Computed values

ordered Mg0.75Zn0.25Te in I-42m, tetragonal; r2SCAN+rVV10; volume per atom 32 A^3/atom
GaTeBr3Cl4 in P3; r2SCAN+D4; magnetization M 0.0 Bohr magnetons per atom
WMoB2 in Amm2; r2SCAN; calculated band gap 0.0 eV
LuNiAs in F-43m, cubic; r2SCAN+rVV10; density 9.81 g/cm3; energy relative to the most stable decomposition products 111 meV per atom; cohesive energy Ec 5.22 eV/atom